First-principles data

Q: What does PET-MAD-S 1.6 (machine-learned potential) give for rhombohedral Hg<sub>2</sub>Zn<sub>3</sub>SSe<sub>4</sub> [R3m]?
A: The formation energy from the elements is -0.61 eV/atom.

Task: estimate the HSEsol result for tetragonal Lu<sub>2</sub>ScO<sub>2</sub> [I4/mmm] (in the Lu<sub>2</sub>BiO<sub>2</sub> lattice).
Answer: computed band-gap energy 0.00 eV

Task: estimate the DFT (PBEsol) result for Cs2SF2Br4 [I4/mmm] (remark: without LO-TO splitting).
Answer: highest Γ-point phonon frequency 484 cm⁻¹

Q: What does DFT (r2SCAN) give for rhombohedral Hf<sub>4</sub>Co<sub>2</sub>Cu [R-3m] (uniaxial strain ∥ [0001]: +2.4%)?
A: The DOS within ~0.2 eV of E<sub>F</sub> is 0.871 states/eV per atom, the strain-induced change in total energy is 2.863 meV atom⁻¹ and the uniaxial stress (+ tensile, − compressive) is 2.111 GPa.

Q: What does evGW@r2SCAN give for tetragonal mercury(I) iodide [I4/mmm]?
A: The computed lowest direct band-gap energy E<sub>dir</sub> is 3.497 eV.

Task: estimate the DD-r2SCANH result for trigonal C<sub>6</sub>H<sub>10</sub>O<sub>3</sub> [P3<sub>2</sub>] (P = 8 GPa).
Answer: computed lowest direct band-gap energy E<sub>dir</sub> 8.099 eV

Q: What does DFT (r2SCAN) give for tetragonal AgFeRh<sub>4</sub>Al<sub>2</sub> [P4/mmm]?
A: The mass density is 9.415 g/cm^3, the mean nearest-neighbour distance is 2.597 Å, the unit cell dimension a is 4.239 Å, the lattice parameter c is 6.177 Å and the mean bond length between the Ag site and its 8 nearest neighbours is 2.677 Å.

Task: estimate the PBEsol+D3 result for tetragonal Rb<sub>2</sub>CaMgSb<sub>2</sub> [P-4m2] (uniaxial strain ∥ [001]: +1%) (remark: doubtful).
Answer: directionally averaged hole effective mass (harmonic mean) 0.821 m₀

Task: estimate the DFT (r2SCAN) result for Ga3Al5N7Sb [P3m1].
Answer: DOS within ~0.4 eV of E<sub>F</sub> 0.070 states/eV per atom

Task: estimate the MS-B86bl result for cubic MgCoIrSn [F-43m].
Answer: magnetization M 0.27 Bohr magnetons per atom

Q: What does B1WC give for SiC [P3m1] (+1% uniaxial strain along [1-100])?
A: The absorption edge at α = 10 μm⁻¹ is 5.644 eV, the reflectivity at 589 nm is 19.10 %, the refractive index n (λ = 589 nm) is 2.553, the k at 589 nm is 0.000, the refractive index n (λ = 193 nm) is 3.795 and the k at 193 nm is 0.637.
Experiment gives unstrained SiC (6H, P63mc) a refractive index of 2.72.

Q: What does PET-OMat-S (machine-learned potential) give for Ta2Cr3Cu [R-3m]?
A: The elastic tensor component C<sub>44</sub> is 80.93 GPa, the Poisson's ratio (Hill) is 0.329, the longitudinal sound velocity v<sub>l</sub> (polycrystalline) is 5.278 km/s, the transverse acoustic velocity v<sub>T</sub> in polycrystalline form is 2.667 km/s and the elastic Debye temperature θ<sub>D</sub> is 371.7 K.